Computed values

- Nb2Pd3Ag (space group P4mm), with the lattice vectors of Hf2Pd3Ag: LAK theoretical band gap 0.0 eV
- CV2 (space group Pbcn), at 5 GPa: r2SCAN meta-GGA theoretical band gap 0.0 eV [observed: VC0.5 (alloy, orthorhombic, Pbcn) at ambient pressure: band gap 0 eV (a metal, no gap)]